Relaxed structures from a DFT study of the aqueous cleavage of the Si-Ge bond of Si(OH)-Ge at a corner of a ten-atom cage cut from silicon and capped with H, as on a (111) face, with Si elsewhere (a cluster model of SiGe) by water; 3 further explicit waters

They can include metastable forms and fragments. Learned potentials proposed many of the starting structures.

The reactants' complex (1 Ge, 24 H, 5 O and 9 Si atoms, singlet), relaxed in B3LYP-D4 in a continuum of water:
39
pbc="F F F"
O 0.528 -1.248 -2.102
Si -0.178 -0.228 -0.98
Si -0.223 1.986 -1.774
Si -1.323 3.386 -0.242
Si -3.509 2.594 0.087
Si -3.444 0.409 0.941
Si -2.297 0.421 2.989
Si -0.108 1.205 2.675
Si -0.181 3.383 1.809
Ge 0.996 -0.247 1.117
Si -2.362 -0.997 -0.6
O 3.006 -0.597 -2.752
O 4.453 -1.881 -0.858
O 0.682 -3.915 -1.491
O 2.741 -3.663 0.298
H 1.462 -1.009 -2.384
H 1.173 2.467 -1.986
H -0.921 2.04 -3.089
H -1.372 4.774 -0.785
H -4.228 3.483 1.042
H -4.253 2.613 -1.203
H -4.837 -0.085 1.154
H -3.023 1.296 3.953
H -2.265 -0.955 3.559
H 0.62 1.202 3.977
H -0.877 4.29 2.765
H 1.203 3.9 1.615
H 2.465 0.193 0.927
H 1.011 -1.676 1.713
H -2.315 -2.39 -0.074
H -3.128 -1.019 -1.878
H 3.133 0.354 -2.614
H 3.575 -1.04 -2.067
H 5.191 -2.392 -1.222
H 3.851 -2.552 -0.442
H -0.156 -4.157 -1.067
H 0.571 -2.968 -1.749
H 1.977 -3.789 -0.321
H 2.36 -3.193 1.057

The products' complex (1 Ge, 24 H, 5 O and 9 Si atoms, singlet), relaxed in B3LYP-D4 in a continuum of water:
39
pbc="F F F"
O -3 -0.758 1.826
Si -1.986 -0.613 0.507
Si -1.903 1.682 -0.032
Si -0.464 2.887 1.393
Si 0.048 1.626 3.306
Si 1.246 -0.298 2.699
Si 3.232 0.332 1.616
Si 2.802 1.624 -0.295
Si 1.525 3.498 0.305
Ge 1.627 0.325 -1.923
Si -0.054 -1.697 1.317
O -1.753 -0.816 -3.427
O -1.883 -3.905 -1.29
O -2.6 -1.386 -0.826
O -0.057 -2.98 -3.114
H -3.842 -0.276 1.819
H -1.541 1.916 -1.455
H -3.286 2.207 0.17
H -1.16 4.14 1.812
H -1.206 1.245 4.015
H 0.867 2.449 4.24
H 1.609 -1.055 3.933
H 4.071 1.124 2.561
H 4.001 -0.887 1.241
H 4.096 2.075 -0.886
H 1.202 4.302 -0.907
H 2.326 4.361 1.219
H 1.367 1.134 -3.21
H 2.395 -0.962 -2.288
H -0.519 -2.857 2.132
H 0.779 -2.237 0.211
H -1.264 0.021 -3.425
H -2.107 -0.898 -2.512
H -1.47 -4.365 -0.544
H -1.141 -3.68 -1.908
H 0.265 -0.092 -1.346
H -2.399 -2.362 -0.932
H -0.582 -2.162 -3.296
H 0.761 -2.659 -2.704

An intermediate (1 Ge, 24 H, 5 O and 9 Si atoms, singlet), relaxed in B3LYP-D4 in a continuum of water:
39
pbc="F F F"
O -1.19 2.052 1.752
Si -0.724 1.274 0.306
Si -2.701 0.384 -0.584
Si -2.918 -1.946 -0.333
Si -1.743 -2.635 1.575
Si 0.559 -2.353 1.231
Si 1.225 -3.525 -0.691
Si 0.111 -2.621 -2.541
Si -2.15 -3.133 -2.207
Ge 0.317 -0.21 -2.369
Si 1.033 -0.051 1.112
O -0.179 2.643 -0.551
O 3.865 2.868 0.307
O 0.707 3.575 2.993
O 1.619 4.077 0.67
H 2.516 3.608 0.517
H -3.849 0.995 0.163
H -2.883 0.783 -2.006
H -4.371 -2.225 -0.122
H -2.04 -4.069 1.857
H -2.184 -1.849 2.762
H 1.286 -2.886 2.423
H 2.705 -3.383 -0.833
H 0.956 -4.978 -0.475
H 0.575 -3.355 -3.764
H -2.412 -4.586 -1.985
H -2.973 -2.728 -3.385
H -0.31 0.166 -3.782
H 1.846 -0.089 -2.793
H 2.279 0.19 0.332
H 1.343 0.384 2.511
H 0.093 2.455 -1.465
H -1.999 2.587 1.727
H 3.701 1.924 0.144
H 4.341 3.181 -0.48
H -0.014 2.975 2.672
H 1.295 3.013 3.523
H 1.342 3.925 1.657
H 0.925 3.566 0.129

A reactant or product on its own (1 Ge, 18 H, 2 O and 9 Si atoms, singlet), relaxed in B3LYP-D4 in a continuum of water:
30
pbc="F F F"
O 1.509 -1.573 4.029
Si 0.879 -0.975 2.611
O 0.978 -2.09 1.379
Si 2.151 0.93 2.079
Si 1.434 1.658 -0.034
Si 1.847 -0.088 -1.565
Si -0.113 -0.979 -2.497
Ge -0.923 0.575 -4.13
Si -1.833 -1.405 -0.957
Si -2.11 0.307 0.64
Si -0.841 2.215 0.128
Si -1.42 -0.505 2.732
H 1.049 -2.302 4.475
H 1.85 -2.319 1.022
H 1.937 1.985 3.108
H 3.603 0.595 2.043
H 2.206 2.864 -0.449
H 2.638 -1.152 -0.889
H 2.684 0.44 -2.68
H 0.22 -2.247 -3.212
H -1.191 1.954 -3.497
H 0.114 0.759 -5.259
H -2.239 0.071 -4.76
H -1.599 -2.699 -0.26
H -3.101 -1.544 -1.728
H -3.552 0.684 0.702
H -1.323 2.837 -1.133
H -1.01 3.214 1.222
H -2.189 -1.731 3.089
H -1.654 0.518 3.789
